r2SCAN+U shifted to the HSE06 gap run on InGeWO6 (P42nm) finished: long-wavelength limit of the optical refractive index n∞ = 2.24, ion-clamped dielectric constant = 5.04, 589 nm refractive index = 2.36, long-wavelength refractive-index anisotropy = 0.103, Δn at 589 nm = 0.119, direct absorption onset at α = 1 μm⁻¹ = 2.88 eV
DFT (r2SCAN) run on Cs2Ba2(CO3)3 (I213) finished: O 2p PDOS per atom integrated over occupied states = 4.9, normalized first moment of the occupied O 2p projected density of states about the VBM = -2.80 eV
hybrid DFT (HSE06) run on TlBaCeBr6 (P-31c) finished: largest magnitude of the magnetisation integrated over one Ce-centred atomic sphere = 0.99 Bohr magnetons
r2SCAN shifted to the HSE06 gap run on M-ytterbium tantalate finished: direct absorption onset at α = 1 μm⁻¹ = 4.70 eV, calculated E_onset − Eg = 0.07 eV, direct absorption onset at α = 10 μm⁻¹ = 4.78 eV, optical absorption coefficient for vertical transitions at a wavelength of 589 nm = 0.00 per μm, ideal solar conversion efficiency of a 0.5 micron thick PV cell without phonon-assisted absorption = 0.0 %